Computed values

Sr2AgCuAs2 in P-6m2, neutral Ag-on-Cu antisite defect, 24-atom supercell, elemental reference states; r2SCAN; E_f -0.12 eV
CsMg2Zn2As3 in Pmmm, neutral interstitial As, 32-atom supercell, elemental reference states; SevenNet-l3i5 (machine-learned potential); E_f 1.07 eV
Ta4CuTe4Se4 in I-4m2, neutral B interstitial defect, 26-atom supercell, elemental reference states; optB88-vdW (remark: doubtful: it includes the strain energy of another functional's geometry); E_f 1.67 eV
Sc2HfSiO7 in Cm, neutral Hf vacancy, 44-atom supercell, elemental reference states; r2SCAN+D3(BJ)-ATM; E_f 17.26 eV
Hf2InC MAX phase, neutral In vacancy, 32-atom supercell, elemental reference states; PBEsol; E_f 2.99 eV
Ba4CaAl5Sn in P-6m2, neutral Al vacancy (3-fold site), 33-atom cell, from the pure elements; HSE06 (remark: doubtful: it includes the strain energy of another functional's geometry); E_f 1.07 eV
Ba4Ga3Ge in Pmm2, neutral Ba vacancy (next to 8 Ba, 5 Ga and 2 Ge), 32-atom supercell, elemental reference states; PET-MAD-S 1.6 (machine-learned potential); E_f 2.14 eV
MgLa3In12 in P4/mmm, neutral In vacancy (site 4 of 5), 32-atom supercell, elemental reference states; N12 (remark: doubtful: it includes the strain energy of another functional's geometry); E_f 1.83 eV
Ca3Mg4 in P63/m, neutral interstitial Ca, supercell size: 28 atoms, chemical potential limit: Mg-rich; AM05 (remark: doubtful: it includes the strain energy of another functional's geometry); E_f 1.01 eV
Sc4RhPt2Pd in R-3m, neutral Pt-on-Pd antisite, 32-atom cell, from the pure elements; OFR2 (remark: doubtful: it includes the strain energy of another functional's geometry); E_f -0.59 eV
Y2Sc3InN6 in Pm, neutral In-on-Sc antisite defect (site 2 of 3), 24-atom supercell, elemental reference states; optB86b-vdW (remark: doubtful: it includes the strain energy of another functional's geometry); E_f 4.49 eV
MnFe2Pt2Ni5 in C2/m, neutral Pt-on-Ni antisite defect (next to 4 Fe, 3 Mn, 4 Ni and 1 Pt), 30-atom supercell, elemental reference states; MACE-MPA-0 (machine-learned potential); E_f -0.32 eV
UCu2P2O10 in C2/m, neutral H interstitial defect, 30-atom supercell, elemental reference states; TM (remark: doubtful: it includes the strain energy of another functional's geometry); E_f -0.37 eV
Mg2CdZn3S6 in Cm, neutral interstitial Cd, 24-atom supercell, elemental reference states; HSE06; E_f 3.47 eV
IrCo3Ni4 in C2/m, neutral Ni vacancy (next to 5 Co, 1 Ir and 6 Ni), 32-atom cell, from the pure elements; PBEsol; E_f 1.81 eV
Hf2ZrSe2Te4 in P3m1, neutral Te vacancy (site 2 of 4), 36-atom cell, from the pure elements; N12 (remark: doubtful: it includes the strain energy of another functional's geometry); E_f 3.19 eV
SnPt3S3Se5 in Pm, neutral S vacancy (next to 1 Pt and 2 Sn), 24-atom supercell, elemental reference states; HSE06+D3(BJ) (remark: doubtful: it includes the strain energy of another functional's geometry); E_f 1.92 eV
Rh2NiGa3 in P4/mmm, neutral Ni vacancy, 24-atom supercell, elemental reference states; optB88-vdW (remark: doubtful: it includes the strain energy of another functional's geometry); E_f 0.19 eV
Sc2InAl3N6 in P-3m1, neutral N interstitial, 48-atom cell, from the pure elements; SCAN (remark: doubtful: it includes the strain energy of another functional's geometry); E_f 4.25 eV
Ba2V5O9 in P4/mmm, neutral Ba vacancy, 32-atom supercell, elemental reference states; vdW-DF2 (remark: doubtful: it includes the strain energy of another functional's geometry); E_f 5.08 eV
ordered Sn0.125Ge0.25Si0.625 in I-42m, neutral Ge vacancy, 32-atom supercell, elemental reference states; PBEsol; E_f 3.24 eV
KGaCr2O8 in C2/m, neutral interstitial K, 36-atom supercell, elemental reference states; r2SCAN+rVV10 (remark: doubtful: it includes the strain energy of another functional's geometry); E_f -2.33 eV
TlSe-type KInS2, neutral interstitial K, 32-atom supercell, elemental reference states; r2SCAN; E_f 2.30 eV
La2Pd4Sb3As in P-4m2, neutral Pd vacancy (site 2 of 3), 30-atom supercell, elemental reference states; PBEsol; E_f 1.19 eV
SnZnSe2 in Pmmn, neutral H interstitial defect, 32-atom supercell, elemental reference states; MACE-MPA-0 (machine-learned potential); E_f 1.34 eV
Sn3P4 in R-3m, neutral P-on-Sn antisite defect (3-fold site), supercell size: 28 atoms, chemical potential limit: Sn-rich; r2SCAN; E_f 0.72 eV
TiPd6Ni in P4/mmm, neutral Ni vacancy, 32-atom supercell, elemental reference states; PBEsol (remark: doubtful); E_f 0.94 eV
Pd9AuSn2 in P4/mmm, neutral Pd vacancy (site 2 of 4), 24-atom supercell, elemental reference states; r2SCAN; E_f 1.00 eV
LiAgAl2S4 in I-42m, neutral Al-on-Ag antisite, 40-atom cell, from the pure elements; LAK (remark: doubtful: it includes the strain energy of another functional's geometry); E_f 2.65 eV
Sr3Mg2Au4Ga2 in P-3m1, neutral Ga-on-Mg antisite, 33-atom cell, from the pure elements; r2SCAN+D3(BJ)+SOC (remark: doubtful: it includes the strain energy of another functional's geometry); E_f 0.19 eV
YPt6B2 in P6/mmm, neutral Y vacancy, 54-atom supercell, elemental reference states; optB88-vdW (remark: doubtful: it includes the strain energy of another functional's geometry); E_f 5.54 eV
ScSi2TaO8 in I-4, neutral O vacancy (site 2 of 2), 24-atom supercell, elemental reference states; WC (remark: doubtful: it includes the strain energy of another functional's geometry); E_f 5.50 eV